Computed values

At the GGA-PBE level, GeSi<sub>7</sub>C<sub>8</sub> (P3m1, No. 156) (-0.75% uniaxial strain along [0001]) shows an average transverse strain of 0.068 %.
According to GGA-PBE, In<sub>2</sub>Ga<sub>2</sub>N<sub>3</sub>As (Pm, No. 6) (+0.75% uniaxial strain along [100]) has a V/N of 16.6 Å³ per atom.